Calculated properties

According to PBE, the (100) LaSbTe surface [P4/nmm, tetragonal] (6.5 Å thick film) has a density of states within about 0.2 eV of the Fermi energy of 0.765 states/eV per atom.
At the PBE level, the (10-10) surface of HfTi2N3 [P-3m1] (5.4 Å film) shows a density of states within about 0.2 eV of the Fermi energy of 0.522 states/eV per atom.
According to WC, the (001) ordered TiGe0.5Si1.5 surface [P2/c, monoclinic] (8.6 Å thick film) has a density of states within about 0.2 eV of the Fermi energy of 0.701 states/eV per atom.
At the PBE level, Co2FeSi6 [P-3m1, trigonal] shows a density of states within about 0.2 eV of the Fermi energy of 0.518 states/eV per atom.